Calculated properties

Compound, Symmetry, Functional, Remark, Result
Li2GdIO6, R-3, r²SCAN, -, site-averaged Gd spin moment (incl. induced contributions) 7 μB
FeTiSbO6, P-31c, r²SCAN+U, -, site-averaged Fe spin moment (incl. induced contributions) 5 μB
Ba2Fe(HP2O7)(P2O7), P1, r²SCAN+U, -, site-averaged Fe spin moment (incl. induced contributions) 5 μB
Rb2CeMnO4, P2/m, r²SCAN+U, -, site-averaged Mn spin moment (incl. induced contributions) 5 μB
Ga2AlCrS6, C2/c, r²SCAN, -, site-averaged Cr spin moment (incl. induced contributions) 3 μB
KCoScCl6, C2, r²SCAN+U+rVV10, -, site-averaged Co spin moment (incl. induced contributions) 3 μB
CsOs(PO4)2, P-3, r²SCAN, -, site-averaged Os spin moment (incl. induced contributions) 3 μB
ErCoSi, Pnma, r²SCAN, "With all its spins parallel, the crystal lies 27 meV per spin above this order in r2SCAN, which is far less than in the model. So its spins don't follow the model, and none of these values can be relied on", site-averaged Co spin moment (incl. induced contributions) 0.70 μB
PrCrO3, Pnma, r²SCAN, -, site-averaged Cr spin moment (incl. induced contributions) 2.93 μB
CaCoTe2O8, Cmmm, r²SCAN+U, -, site-averaged Co spin moment (incl. induced contributions) 3 μB
CrMnAs, F-43m, r²SCAN, "may be wrong, to judge by measurements", site-averaged Cr spin moment (incl. induced contributions) 3.53 μB; site-averaged Mn spin moment (incl. induced contributions) 3.46 μB
copper(II) tetrachlorogallate, P2_1/c, r²SCAN+U+rVV10, -, site-averaged Cu spin moment (incl. induced contributions) 1 μB